First-principles data

- trigonal ordered Cd0.5Hg0.5Se (space group P3m1), neutral vacant Hg site, 36-atom supercell: r²SCAN0 net spin moment of the cell 2 μB, largest spin moment on one atom 0.182 μB